Computed values

* Ba3SrCu2As2O2 [Pm, no. 6]: HSE06 formation energy -1.50 eV per atom